First-principles data

anatase (TiO2), bromine replacing oxygen (Br(O)); DD-RSH-CAM; d_NN(Br–O) at q = +7 1.68 Å; bromine displacement from the lattice site in the +7 charge state 2.27 Å; d_NN(Br–O) at q = +5 1.73 Å; bromine displacement from the lattice site in the +5 charge state 1.87 Å; d_NN(Br–O) at q = +3 1.97 Å; bromine displacement from the lattice site in the +3 charge state 1.61 Å